{"compound": "monoclinic ordered Cd0.5Mg0.5MoO4", "space_group": "P2, No. 3", "method": "GGA-PBE", "remark": "doubtful", "orientationally averaged effective hole mass (harmonic average) [m₀]": 1.794}
{"compound": "InAlN2", "space_group": "P3m1", "system": "(11-20) surface, 6.6 Å film", "method": "GGA-PBEsol", "computed bandgap [eV]": 1.16, "expt.": "Al0.5In0.5N (alloy, wurtzite, P63mc): optical gap = 2.56 eV (film, sputtered on sapphire, degenerate n-type 10^20-10^21 cm-3, Burstein-Moss shifted)"}
{"compound": "orthorhombic Ag2 Cu1 S2 Ta1 Te2", "space_group": "Cmm2, No. 35", "method": "GGA-PBE", "density ρ [g/cm³]": 5.695, "average nearest-neighbor distance ⟨dNN⟩ [Å]": 2.459, "a-axis length [Å]": 8.476, "unit cell dimension b [Å]": 9.169, "lattice constant c [Å]": 5.850, "mean interatomic distance between copper and its 6 nearest neighbouring atoms [Å]": 2.623}
{"compound": "La3LuO6", "space_group": "Cm", "system": "neutral O vacancy (site 5 of 6), 30-atom cell, from the pure elements", "method": "LDA", "E_f [eV]": 7.13}
{"compound": "Sc2AlInN4", "space_group": "Pmm2", "method": "HSEsol", "computed bandgap [eV]": 2.35}
{"compound": "rhombohedral In1 Se1", "space_group": "R3m, No. 160", "system": "nanosheet, 3 ML", "method": "PBE+D3(BJ)", "ionization energy [eV]": 5.48}
{"compound": "orthorhombic ordered Sn0.5Ge0.25Si0.25O2(010) slab", "space_group": "Cmm2, No. 35", "system": "d_slab = 9.6 Å", "method": "GGA-PBEsol", "specific surface energy [J m⁻²]": 1.12}
{"compound": "rhombohedral Mo1 S2 Se2 Ta1", "space_group": "R3m, No. 160", "system": "antimony atom occupying a selenium lattice site (Sb_{Se}) (next to 3 Mo), 1 in every 8 substituted", "method": "MACE-MPA-0 (machine-learned potential)", "remark": "doubtful: it includes the strain energy of another functional's geometry", "energy of substitution [eV]": 1.54}